Compound; Space group; Functional; Density of states within about 0.2 eV of the Fermi energy [states/eV per atom]
intermetallic NbV5W4; P4/mmm; DFT-HSE06; 0.830